Simulation summary

* Sr2Zn5Sn3 (#99), neutral Sn on the Zn site (Sn_{Zn}) (next to 2 Sn and 2 Zn), 30-atom cell: DFT (PBEsol) density of states N(E) averaged over approximately E_F ± 0.4 eV 0.267 states/eV per atom